DFT results

crystal  space group  case  theory  result  experiment
In3AuCu2Hf3  I-4m2, No. 119  -  r²SCAN  density 10.87 g/cm3; cohesive energy Ec 4.48 eV/atom; N(EF) 0.05 per eV per atom  -
Mg2YSi  Cmcm, No. 63  -  PBE  density 3.09 g/cm3; formation energy with respect to competing phases 160 meV atom⁻¹; cohesive energy Ec 3.24 eV/atom; N(EF) 0.84 per eV per atom  -
Y2B3C2  Cmmm  -  PBE  density 4.59 g/cm3; formation energy with respect to competing phases 5 meV atom⁻¹; cohesive energy Ec 6.64 eV/atom; N(EF) 0.32 per eV per atom  -
ZnPt2Co  I4/mmm, No. 139  -  PBE  heat of formation -0.3 eV/atom  -
AlAgSi2O6  C2/c, No. 15  -  PBE  heat of formation -2.4 eV/atom  -
NaKO  I-4, No. 82  -  r2SCANh  net magnetization 0.0 μB/atom  -
U2BC  C2/m, No. 12  -  r²SCAN  net magnetization 0.0 μB/atom  -
CaF2  P4/nmm  -  PBE  net magnetization 0.0 μB/atom  -
Li3Co2P3O11  P1, No. 1  -  r2SCAN+U  density 3.23 g/cm3  -
IrAg2Cl6  R-3, No. 148  -  r2SCAN+rVV10  density 5.29 g/cm3; formation energy with respect to competing phases -5 meV atom⁻¹; cohesive energy Ec 3.12 eV/atom; N(EF) 0.55 per eV per atom  -
palladous bromide  Pnnm, No. 58  -  r2SCAN+rVV10  heat of formation -0.4 eV/atom  formation enthalpy = -104 kJ/mol (PdCl2 type)
Ni3O4  Cmmm, No. 65  transition: Néel  r2SCAN+U fit to orders, Monte Carlo  Néel temperature TN from a fit to the energies of magnetic orderings 293 K  -
CdS2  Pnnm, No. 58  -  r²SCAN  theoretical energy band gap 1.1 eV  -
Heusler MnRh2Si  -  transition: Curie  PBE linear response, Monte Carlo  Curie temperature from linear response 414 K  -
Ni4SrSi4  P42/nmc, No. 137  -  r²SCAN  theoretical energy band gap 0.0 eV  -
InMg4LaCa4  P4/m, No. 83  -  r²SCAN  atomic volume 31 Å3/atom  -
ZrLi2As2  P-3m1, No. 164  -  r²SCAN  heat of formation -1.0 eV/atom  -
CoICl  Cc, No. 9  -  r2SCAN+rVV10  largest atomic magnetic moment 2.38 μB; magnetization 0.00 T; energy of the lowest non-ferromagnetic order relative to the ferromagnetic state -42 meV per magnetic atom  -
VFe2F6  P42/mnm, No. 136  -  r²SCAN  atomic volume 12 Å3/atom  -
MnF3  P6322  -  r²SCAN  density 4.00 g/cm3; formation energy with respect to competing phases 29 meV atom⁻¹; cohesive energy Ec 4.28 eV/atom; N(EF) 0.08 per eV per atom  MnF3 (C2/c): cohesive energy = 4.12 eV per atom (heats of formation); MnF3 (triclinic, distorted rhombohedral, P-1): density = 3.66 g/cm³ (powder, X-ray diffraction)
BeFe2Te4O12  I-42d, No. 122  -  r2SCAN+U  heat of formation -1.5 eV/atom  -
Cd5Ni2O8  Immm  -  r2SCAN+U  theoretical energy band gap 0.9 eV  -
HfGdB8  Cmmm, No. 65  -  r²SCAN  density 7.22 g/cm3; formation energy with respect to competing phases 186 meV atom⁻¹; cohesive energy Ec 6.47 eV/atom; N(EF) 0.15 per eV per atom  -
infinite-layer CuSrO2  -  -  a test of r2SCAN's magnetic order (no splitting calculated)  average altermagnetic spin splitting (HSE06) 0.000 eV  -